Task: estimate the r2SCAN+rVV10 result for B2SO6 (001) (space group Ibam, No. 72) (remark: may be polar).
Answer: surface energy γ 2.08 J/m²